Simulation summary

LDA (VWN) predicts that Al2InYO6 (R3) (remark: doubtful: it includes the strain energy of another functional's geometry) has an energy of mixing from InAlO3 and YAlO3 in the R32 structure of -8.660 meV/atom.